| compound | symmetry | case | method | result |
|---|---|---|---|---|
| Hg3SeTe2 | I-4m2 | -2.25% uniaxial strain along [100] | HISS+SOC | energy difference ΔE with respect to the unstrained lattice 2.767 meV/atom; σ (uniaxial, tension positive) -1.185 GPa |
| ordered Mg$_{0.25}$Zn$_{0.75}$O | No. 215 | [001] axis strained by -4.5%, remaining dimensions unchanged | DFT (PBEsol) | energy difference ΔE with respect to the unstrained lattice 14.41 meV/atom; σ (uniaxial, tension positive) -7.689 GPa |
| half-Heusler ZrCoAs | - | under biaxial strain of +1.2% in the (001) plane | SCAN0 | energy difference ΔE with respect to the unstrained lattice 4.943 meV/atom; half-trace of the in-plane stress tensor (compression negative) 4.326 GPa |
| HfSn$_2$ | No. 63 | under biaxial strain of -1.5% in the (001) plane | MACE-MPA-0 (machine-learned potential) | energy difference ΔE with respect to the unstrained lattice 3.896 meV/atom; half-trace of the in-plane stress tensor (compression negative) -1.838 GPa |
| LaLu$_3$N$_2$Se$_2$F$_2$ | No. 8 | under biaxial strain of -1% in the (010) plane | DFT (PBEsol) | energy difference ΔE with respect to the unstrained lattice 1.579 meV/atom; half-trace of the in-plane stress tensor (compression negative) -1.386 GPa |
| In3Al2As3Sb2 | R3m | +1.5% biaxial strain in the (10-10) plane | HSE06 hybrid DFT | energy difference ΔE with respect to the unstrained lattice 4.587 meV/atom; half-trace of the in-plane stress tensor (compression negative) 1.557 GPa |
| TlSbTeO$_6$ | No. 149 | +2% biaxial strain in (0001), no Poisson relaxation | DFT (PBEsol) | energy difference ΔE with respect to the unstrained lattice 10.16 meV/atom; half-trace of the in-plane stress tensor (compression negative) 4.720 GPa |
| Cd5SSeTe3 | R3m, no. 160 | +1.6% axial strain along [0001] at fixed cross-section | Stillinger-Weber (force field) | energy difference ΔE with respect to the unstrained lattice 2.090 meV/atom; σ (uniaxial, tension positive) 1.357 GPa |